First-principles data

According to r2SCAN, Ca4 Po3 Te1 (space group No. 221) has a formation energy from the elements of -1.71 eV per atom. At the PBEsol level, Mo4 Nb1 Ta2 W2 (space group No. 12) shows a formation energy from the elements of -0.13 eV per atom. At the PET-OMat-S+D3(BJ) (machine-learned potential) level, C4 Mn1 N6 (space group No. 136) (remark: not the ground state) shows a formation energy from the elements of 0.17 eV per atom. According to PBEsol, C3 Hf2 Nb1 W1 (space group No. 2) has a formation energy from the elements of -0.73 eV per atom. According to optPBE-vdW, Pd6Ga6Al2Cd (space group R-3) has a formation energy from the elements of -0.51 eV per atom. According to PBEsol, famatinite-type In$_{0.25}$Ga$_{0.75}$N has a formation energy from the elements of -0.41 eV per atom. At the PBEsol level, Cu4 In2 Sb1 Sn1 (space group No. 6) shows a formation energy from the elements of 0.03 eV per atom. According to OFR2, Co9 Fe1 (space group No. 187) (remark: doubtful: it includes the strain energy of another functional's geometry) has a formation energy from the elements of 0.03 eV per atom. At the r2SCAN level, Ba1 Cu4 P2 (space group No. 166) shows a formation energy from the elements of -0.45 eV per atom. According to r2SCAN, Ba1 Hf1 Se3 (space group No. 2) has a formation energy from the elements of -1.90 eV per atom. At the SCAN+rVV10 level, Ga2Se5 (space group C2/m) shows a formation energy from the elements of -0.42 eV per atom. According to LDA, Cl2 Ga1 I2 Y1 (space group No. 2) has a formation energy from the elements of -1.66 eV per atom. According to PBEsol, La2 Ni1 Ru3 (space group No. 166) has a formation energy from the elements of -0.18 eV per atom. At the HSE06 level, Bi2 Ge1 Se5 Sn1 (space group No. 8) shows a formation energy from the elements of -0.31 eV per atom. According to PET-OMAD-S (machine-learned potential), Al5 Ga1 (space group No. 187) has a formation energy from the elements of 0.03 eV per atom. According to BEEF-vdW, CsRbNb2N4 (space group F-43m) has a formation energy from the elements of -0.82 eV per atom.